Calculated properties

ωB97M-V/SMD//B3LYP-D4 run on transition state in the aqueous oxidation of the Ge-Ge bond of Ge(OH)3-GeH3 (a cluster model of germanium) by ClO⁻, 3 further explicit waters, etchant at 1 mol/L, one-step oxidation; at this point: 2 Ge-O bonds form, Ge-Ge breaks and O-Cl breaks finished: Ge-Ge WBO (bond to leaving group) = 0.66, central Ge atomic charge (IAO) = 1.42 e, IAO charge on the leaving Ge = 0.26 e, WBI of the forming Ge–O bond = 0.51
PBEsol on HSE06 geometries run on bixbyite In2O3, C-Sn pair (C_O–Sn_In), charge 0, spin 1/2, on the In site with 6 O at a mean 2.18 Å, about C1 symmetry, nucleus: O with 4 In at 2.12 to 2.32 Å, 2.98 Å from the atom with the most spin finished: isotropic part of the ¹⁷O hyperfine tensor = -16.7 MHz, electron–nuclear dipolar coupling constant T for ¹⁷O (A∥ = A_iso + 2T) = -9.42 MHz, ¹⁷O quadrupolar coupling constant CQ = 3.09 MHz, spin-up minus spin-down electron count in the atom's Voronoi cell = 0.056 electrons
rev-vdW-DF2//r2SCAN+rVV10 run on clean Ge(001)-(2×1) apart from the reaction site, reaction CH3* → CH2* + H* (decomposition of an adsorbed fragment; the group's H moves to a surface Ge atom that is three or more bonds from its site) at the two atoms of one dimer (Ge-CH3 and Ge-H), 2.56 nm² cell (remark: not checked against measurements) finished: ΔE to the best-site product found = 0.77 eV
r2SCAN on HSE06 geometries run on alpha-Al2O3, Ga-Y pair (Ga_Al–Y_Al), charge +1, spin 1/2, about C1 symmetry, nucleus: O with 4 Al at 1.87 to 2.02 Å, 2.43 Å from the atom with the most spin finished: ¹⁷O quadrupolar coupling constant CQ = -0.85 MHz, spin-up minus spin-down electron count in the atom's Voronoi cell = 0.153 electrons
r²SCAN run on amorphous InGaZnO4 (cooled at 270 K/ps), O atom (bonded to 1 In, 1 Ga and 1 Zn; 3.48 Å from the defect) at an O vacancy with one H 4.0 Å away (charge -1; as H on metal; the missing O was bonded to 2 In and 1 Ga; the metals nearest to the vacant site are Zn at 1.7 Å, In at 2.0 Å, In at 2.5 Å, Zn at 3.0 Å and Ga at 3.5 Å) (remark: such values missed their lab check; a learned potential made the glass; it may ionize in a larger cell; metals trap two of the electrons, and in HSE06 such forms are almost never as stable as charge +1; the sign means little, as η is near 1) finished: ¹⁷O quadrupolar coupling constant C_Q = 3.80 MHz, EFG tensor asymmetry = 0.92
optB88-vdW//rev-vdW-DF2 run on the reaction Al(CH3CH(CH2)CH3)(MeCp)* → Al(CH3CH(CH2)CH3)* + (MeCp)* on Al/Sc-terminated Al3Sc(111) (remark: the same calculation in rev-vdW-DF2 missed its lab check; no saddle, as the path falls straight to the products) finished: energy barrier of the proposed pathway from the adsorbed reactant = 0.14 eV
r²SCAN run on H diffusion along the coincidence interface of Mo(110) with bcc Ta(110), matched at 9:8 surface cells, rotated by 19.5°, Ta strained by 1.1% and 1.1% (remark: this method missed its lab check; an idealized interface; the defect probably lies lower away from the interface; an atom of the conductor has entered the other material) finished: segregation energy relative to the most stable site in bulk Mo (negative = favourable) = -0.44 eV
rev-vdW-DF2//r2SCAN+rVV10 run on hydroxylated monoclinic-phase HfO2(-111) at 2.3 terminal plus 2.3 bridging OH per nm², reaction O-GaMe2* + H2O → O-GaMe(OH)* + CH4 (co-reactant's ligand exchange; following O-H* + GaMe3 → O-GaMe2* + CH4; the grafted Ga is bonded to one O and one OH of the surface), 1.31 nm² cell (remark: r2SCAN+rVV10 missed its lab check on barriers; a higher saddle may lie on the way; the barrier may be largely the molecule's release from another site) finished: Ea (from the adsorbed state) = 1.21 eV, ETS relative to the separated reactants = -0.07 eV, backward activation energy from the adsorbed product complex = 1.79 eV
PBEsol on rescaled r2SCAN geometries run on HfB2 in P6/mmm, N bound to the B vacancy, N next to 2 B, including the vacancy's formation, N taken from N2 gas, removed B referred to the pure element (remark: not checked against measurements) finished: solution energy E_sol excluding zero-point energy = 3.42 eV, E_sol incl. r2SCAN ZPE = 3.41 eV
RPBE ΔSCF on r2SCAN+rVV10 geometries run on clean (001)-oriented C54 TiSi2 surface, N atom (bonded to 2 Si and 2 Ti of the surface) of reacted Co(CO)3(NO) (split into C3CoO3 (on Si and Ti), N (on Si and Ti) and O (on Si and Ti)), coverage 0.64 per nm² (remark: not checked against measurements; the thin slab distorts; the surface is metastable, as it has a lower form; other products may be lower) finished: N 1s BE shift (adsorbate-free surface WF added, ref. N bound to O and Co in Co(CO)3(NO) gas) = -7.74 eV
r2SCAN+rVV10 run on cluster of 4 Mg atoms on the bare TiC(100) surface, lowest flat-lying form finished: shortest Mg-Mg distance in the cluster = 2.82 angstrom, shortest interatomic distance to C in the surface = 2.17 angstrom, Hirshfeld-partitioned net spin moment on the supported cluster = 0.0 Bohr magnetons, adhesion energy of the cluster to the support, without cluster relaxation energy (positive = attractive) = 5.87 eV
r²SCAN run on amorphous In-Zn mixed oxide with a molar In-to-Zn ratio of 1:1, Zn atom (bonded to 4 O at 1.94 to 2.02 Å), defect-free, quenched sample 6 (remark: such values missed their lab check; a learned potential made the glass) finished: nuclear quadrupole coupling constant C_Q of ⁶⁷Zn = 19.2 MHz, EFG tensor asymmetry = 0.28
transition-state theory with Eckart tunneling on PBE0-D3(BJ)//ωB97X-D3(BJ) run on gas-phase proton-transfer reaction SiHBr3 + H2 → SiH2Br2 + HBr (remark: the same calculation in ωB97M-V missed its lab check on rates) finished: base-10 logarithm of the limiting high-pressure rate constant k∞ in cm³ molecule⁻¹ s⁻¹ at 100 °C = -40.4, base-10 logarithm of the limiting high-pressure rate constant k∞ in cm³ molecule⁻¹ s⁻¹ at 200 °C = -34.2, base-10 logarithm of the limiting high-pressure rate constant k∞ in cm³ molecule⁻¹ s⁻¹ at 300 °C = -30.2, base-10 logarithm of the limiting high-pressure rate constant k∞ in cm³ molecule⁻¹ s⁻¹ at 400 °C = -27.4
transition-state theory with Eckart tunneling on r2SCAN-D4//ωB97X-D3(BJ) run on gas-phase insertion MoH2(EtCp)2 + SiF2 → MoH(SiHF2)(EtCp)2 (remark: the same calculation in ωB97M-V missed its lab check on rates; part of the path wasn't followed, so the barrier may be higher; may be far slower at low pressure) finished: base-10 logarithm of the limiting high-pressure rate constant k∞ in cm³ molecule⁻¹ s⁻¹ at 100 °C = -15.4, base-10 logarithm of the limiting high-pressure rate constant k∞ in cm³ molecule⁻¹ s⁻¹ at 200 °C = -15.3, base-10 logarithm of the limiting high-pressure rate constant k∞ in cm³ molecule⁻¹ s⁻¹ at 300 °C = -15.2, base-10 logarithm of the limiting high-pressure rate constant k∞ in cm³ molecule⁻¹ s⁻¹ at 400 °C = -15.1
r²SCAN run on non-crystalline In–Ga–Zn oxide with [In]:[Ga]:[Zn] = 1:2:1, O atom (bonded to 2 In, 1 Ga and 1 Zn at 2.01 to 2.23 Å), defect-free, quenched sample 7 (remark: such values missed their lab check; a learned potential made the glass) finished: ¹⁷O quadrupolar coupling constant C_Q = -2.05 MHz, EFG tensor asymmetry = 0.83
HSE06 ΔSCF on r2SCAN geometries run on non-crystalline In–Ga–Zn oxide with [In]:[Ga]:[Zn] = 1:3:6, O atom (neighbours Ga at 1.81 Å (which has 4 O), Zn at 1.90 Å (4 O), Zn at 1.97 Å (4 O); 2.46 Å from the defect) at an O vacancy (charge 0; the missing O was bonded to 2 Ga and 2 Zn; nearest metals Ga at 1.5 Å, Zn at 1.6 Å, Zn at 2.3 Å, Ga at 2.7 Å and Ga at 3.5 Å) (remark: not checked against measurements; a learned potential made the glass) finished: O 1s core-level binding energy shift relative to the O average in the defect-free film = 0.00 eV
rev-vdW-DF2 run on SiH3N(CH3)2 on NbSi2(10-12) with Si termination and an F precoverage of 16.3 per nm², 1.53 nm² cell (remark: the surface itself rearranges; it may split as it lands; the layer has a lower arrangement that the search missed; may include a further rebuilding of the surface) finished: C–N bond length in the adsorbate = 1.45 angstrom, N–Si bond length in the adsorbate = 1.75 angstrom, longest Si–H bond in the adsorbed species = 1.50 angstrom
DD-PBE0 on HSE06 geometries run on β-Ga2O3, Os substituting for Ga (Os_Ga), charge +1, spin 1, on the Ga site with 6 O at a mean 2.00 Å, about Cs symmetry, nucleus: O with 3 Ga at 1.90 to 2.17 Å and 1 Os at 1.98 Å, 1.98 Å from the atom with the most spin finished: isotropic part of the ¹⁷O hyperfine tensor = -0.55 MHz, electron–nuclear dipolar coupling constant T for ¹⁷O (A∥ = A_iso + 2T) = 3.42 MHz, ¹⁷O quadrupolar coupling constant CQ = -2.55 MHz, spin-up minus spin-down electron count in the atom's Voronoi cell = 0.081 electrons
HSE06 run on monoclinic ZrO2 in P21/c, C on O's site next to Sc on Zr's site, charge 0, spin 1/2, on the O site with 3 Zr at a mean 2.09 Å, about C1 symmetry, nucleus: O with 3 Zr at 2.01 to 2.11 Å, 2.82 Å from the atom with the most spin (remark: this charge is never the stable one) finished: integrated p spin density inside the atomic PAW sphere = 0.011 electrons
r2SCAN ΔSCF on r2SCAN+rVV10 geometries run on bare GaN(10-10), surface N atom (bonded to 3 Ga, and to Al of the adsorbate; level with the adsorbate-free surface's top heavy atom; one of 2 alike) beside reacted AlCl3 (split into AlCl2 (on Ga and N) and Cl (on Ga)), coverage 1.01 per nm² (remark: its lab check passed, but had no case like this; other products may be lower) finished: N 1s binding energy (referenced to the vacuum level of the adsorbate-free surface, calibrated to one measured line) = 401.71 eV, ΔBE(N 1s) vs. the substrate peak = -0.08 eV, N 1s core-level shift excluding final-state screening, relative to the same line of the substrate = -0.35 eV, final-state contribution to the N 1s core-level shift relative to the substrate peak = 0.27 eV
DD-RSH-CAM run on Ge4SeS3 in P-1, As substituting for S (As_S), an ordered alloy, on the 2i site with 3 Ge neighbours at a mean 2.44 Å (remark: may be too deep; a charge may not be stable; this method missed its lab check on levels) finished: ZPL energy for electron capture by the 0 charge state = 1.31 eV, Franck–Condon relaxation energy on electron trapping by the 0 charge state = 0.18 eV, average vibrational quantum for electron capture by a centre of charge 0 = 22 meV, S (Huang–Rhys, lower bound) for e⁻ capture at q = 0 = 8.3, classical activation energy for non-radiative electron capture by a centre of charge 0 = 1.73 eV, emission peak energy for radiative electron capture in charge state 0 = 1.12 eV
PBEsol on HSE06 geometries run on 4H-SiC, Ta substituting for Si (Ta_Si), 4H polytype, charge -1, spin 1, on the quasi-cubic site of Si, about C3v symmetry, nucleus: C with 4 Si at 1.88 Å, 4.22 Å from the atom with the most spin, mean of 6 alike finished: carbon-13 contact hyperfine coupling = 11.0 MHz, b(¹³C) (where A∥ = a + 2b) = 0.47 MHz, spin-up minus spin-down electron count in the atom's Voronoi cell = 0.014 electrons
G0W0@ωB97X-D3(BJ)//ωB97X-D3(BJ) run on gaseous ZnMe(OtBu), name: (tert-butoxo)(methyl)zinc (remark: not checked against measurements) finished: binding energy of the occupied level numbered 14 from the HOMO, degenerate sets counted once = 17.0 eV, binding energy of the occupied level numbered 15 from the HOMO, degenerate sets counted once = 17.0 eV, binding energy of the occupied level numbered 16 from the HOMO, degenerate sets counted once = 18.3 eV, binding energy of the occupied level numbered 17 from the HOMO, degenerate sets counted once = 22.2 eV, binding energy of the occupied level numbered 18 from the HOMO, degenerate sets counted once = 24.5 eV, binding energy of the occupied level numbered 19 from the HOMO, degenerate sets counted once = 29.5 eV
r²SCAN run on amorphous In-Ga mixed oxide with a molar In-to-Ga ratio of 1:2, O atom (bonded to 1 In and 2 Ga; 2.84 Å from the defect) at an O vacancy with one H 2.7 Å away (charge -1; as H on metal; the missing O was bonded to 1 In and 2 Ga; the metals nearest to the vacant site are Ga at 0.8 Å, In at 2.3 Å, Ga at 2.8 Å, Ga at 3.2 Å and Ga at 3.5 Å) (remark: not checked against measurements; a learned potential made the glass; metals trap two of the electrons, and in HSE06 such forms are almost never as stable as charge +1; without the cell's charged background, about 0.2 eV higher per unit of positive charge; with the core hole its sign may differ) finished: O 1s binding energy shift without final-state effects, relative to the O average in the defect-free film = 0.46 eV, initial-state O 1s core-level shift (CLS) from the same atom's binding energy in the pristine structure = 0.13 eV